Q: What does DD-r2SCAN give for W on Al's site in α-Al2O3 in R-3c (net spin 1 μB at charge -2 and 0 μB at charge -3) (remark: one charge is never the lowest (negative U); a lower state was found; such values missed their lab check)?
A: The E_rel (q = -2, from the q = -3 geometry) is 1.86 eV and the E_rel (q = -3, from the q = -2 geometry) is 1.65 eV.